First-principles data

In-Ga-Zn oxide (amorphous, 2:2:1 metal atomic ratio), Ga atom (bonded to 4 O; 2.85 Å from the defect) at interstitial H (charge +1; as a hydroxyl; nearest metals Ga at 2.3 Å, Zn at 2.6 Å, Ga at 2.9 Å, In at 3.1 Å and Ga at 3.2 Å) by LAK on r2SCAN geometries (remark: such values missed their lab check; a learned potential made the glass; includes a lasting rearrangement of the glass) → ⁷¹Ga quadrupole coupling constant (C_Q) -18.8 MHz
oxygen vacancy, amorphous InGaZnO₄, 3 K/ps cooling, 168-atom supercell, sample 7, EF at the CBM, referenced to ½O₂ by DFT (r2SCAN) (remark: a learned potential made the glass; not checked against measurements) → ΔEf of the most stable configuration among the sites, q = +2 2.51 eV, ΔEf of the most stable configuration among the sites, q = 0 2.57 eV